Simulation summary

1. a-Si3N4 with 4.3 NH2/nm² and 4.3 NH/nm², bis(ethylcyclopentadienyl)ruthenium adsorbed on a full inhibitor layer of acetylacetone (enol) (bound by Hacac + NH2* → C5H7O2* + NH3; 3.4 per nm²), less one molecule per cell,, 1.16 nm² cell, gas at 10 Pa: transition-state theory on HSE06-D3(BJ)//r²SCAN+rVV10 (remark: not checked against measurements; one patch of a glass that a learned potential made; the slab has a lower form; with estimated vibrations) log10(equilibrium coverage) of the molecularly adsorbed species at 250 °C, as a fraction of sites and with reactions neglected -7.0
2. bare TiN(100) surface, MoF6 adsorbed on a full inhibitor layer of butylphosphonic acid (bound by BuPO3H2 → PC4H10O3* + ½ H2; 5.6 per nm²), less one molecule per cell,, 1.78 nm² cell, gas at 10 Pa: transition-state theory on optB88-vdW//r²SCAN+rVV10 (remark: not checked against measurements; it binds more strongly between the inhibitors; the adsorbed precursor is ionized, so this holds only at about one per cell; with estimated vibrations) log10(equilibrium coverage) of the molecularly adsorbed species at 400 °C, as a fraction of sites and with reactions neglected -0.7
3. clean (0001) surface of ruthenium, dichlorobis(cyclopentadienyl)hafnium adsorbed on a full inhibitor layer of (dimethylamino)trimethylsilane (bound by SiMe3(NMe2) → SiC5H14N* + ½ H2; 1.9 per nm²), 1.57 nm² cell, gas at 10 Pa: transition-state theory on optB88-vdW//r²SCAN+rVV10 (remark: not checked against measurements; with estimated vibrations) log10(equilibrium coverage) of the molecularly adsorbed species at 250 °C, as a fraction of sites and with reactions neglected -7.9
4. amorphous SiO2 with 4.1 OH per nm², trichloro(propyl)silane adsorbed, 1.45 nm² cell, gas at 10 Pa: transition-state theory on ωB97M-V//r²SCAN+rVV10 (remark: not checked against measurements; one patch of a glass that a learned potential made; the slab has a lower form) log10(equilibrium coverage) of the molecularly adsorbed species at 250 °C, as a fraction of sites and with reactions neglected -6.0